r²SCAN+rVV10 gives the reaction O-H* + SiH(NMe2)3 → O-SiH(NMe2)2* + HNMe2 (first ligand exchange) on hydroxylated monoclinic HfO2 (001) with a bridging OH density of 7.6 nm⁻² (1.06 nm² cell) a calculated band gap of the thin slab before the reaction step (surface states included) of 4.80 eV, a calculated electronic gap of the thin slab model with its surface states in the TS structure of 3.10 eV and a calculated post-reaction bandgap of the thin slab with surface states included and any volatile product desorbed of 3.85 eV.
HSE06-D3(BJ)//r²SCAN+rVV10 predicts that the etch step (*Si)2SiI2 + I2(g) → (*Si)SiI3 + *SiI (I2 breaking the Si-Si back bond; once the site has reacted with 1 HI) on H/Si(111) at a coverage of one H on every top-layer Si atom (1.15 nm² cell) (remark: its k-points omit Γ, so the gap may be too wide) has a calculated initial thin-slab band gap including surface states of 1.89 eV, a vacuum-aligned HOMO level of the starting slab of -5.62 eV and a slab LUMO energy vs. vacuum before the reaction step of -3.73 eV.